Simulation summary

hexagonal La2O3, substitutional cobalt impurity at the lanthanum site, charge 0, spin 2, about Cs symmetry, nucleus: La with 7 O at 2.33 to 2.76 Å, 3.34 Å from the atom with the most spin, mean of 2 alike
functional: DD-PBE0 on HSE06 geometries
remark: hardly checked against measurements for such a metal; the isotropic part lacks core polarization
A_iso(¹³⁹La): 6.79 MHz
anisotropic ¹³⁹La hyperfine coupling constant b (A∥ = a + 2b): 0.98 MHz